DFT-HSE06 gives the point defect Sc_Ba in rhombohedral BaTiO3 a shortest Sc–O separation, defect charge +1 of 2.06 Å, a Sc displacement from the ideal lattice site, charge state +1 of 0.91 Å, a shortest Sc–O separation, defect charge 0 of 2.05 Å and a Sc displacement from the ideal lattice site, charge state 0 of 0.91 Å.